DFT-HSE06 run on VMgCuO₄ [#63], Pr atom occupying a Cu lattice site (remark: further charges may be stable; 4f levels left out) finished: (2+/1+) double donor level above the valence band = 0.65 eV, (2+/1+) double donor level below the conduction band = 1.99 eV, (1+/0) donor level above the valence band = 1.39 eV, (1+/0) donor level below the conduction band = 1.25 eV
DFT-HSE06 run on GeSeS [#14], H interstitial (remark: further charges may be stable) finished: (1+/1-) transition level above the valence band = 1.87 eV, (1+/1-) transition level below the conduction band = 0.74 eV
DFT-HSE06 run on ordered Mg₀.₅Zn₀.₅SnAs₂ [#82], Sb atom occupying a Sn lattice site, on the 2b lattice site at 0, 0, 0.5 finished: (1+/0) donor level above the valence band = 0.97 eV, (1+/0) donor level below the conduction band = 0.00 eV
r2SCAN with HSE06 band edges run on SrSi₆N₈ [#44], vacancy on the N sublattice, Wyckoff position 4c at (0.21, 0, 0.56) (remark: further charges may be stable) finished: (2+/1+) double donor level above the valence band = 0.24 eV, (2+/1+) double donor level below the conduction band = 4.21 eV, (1+/0) donor level above the valence band = 3.42 eV, (1+/0) donor level below the conduction band = 1.04 eV, (0/1-) acceptor level above the valence band = 3.79 eV, (0/1-) acceptor level below the conduction band = 0.67 eV